Simulation summary

1. cubic Li<sub>4</sub>Cl<sub>3</sub>F in Pm-3m: DFT (r2SCAN) (remark: doubtful: the cell and its end members may not have kept one structure) alloy formation enthalpy from the Fm-3m parent compounds LiF and LiCl 122.2 meV atom⁻¹